Computed values

low-cristobalite SiO2(101) carrying 4.9 single (Q³) SiOH groups per 100 Å², reaction O-GaEt2* + N2H4 → O-GaEt(NHNH2)* + C2H6 (co-reactant's ligand exchange; following O-H* + GaEt3 → O-GaEt2* + C2H6; the grafted Ga is bonded to one O and one OH of the surface), 1.63 nm² cell by r2SCAN+rVV10 -> highest occupied level of the slab (before the step, relative to vacuum) -6.14 eV, lowest unoccupied level of the slab (before the step, relative to vacuum) -1.47 eV, highest occupied level of the slab (after the step, with any gaseous product gone, relative to vacuum) -5.42 eV, lowest unoccupied level of the slab (after the step, with any gaseous product gone, relative to vacuum) -1.30 eV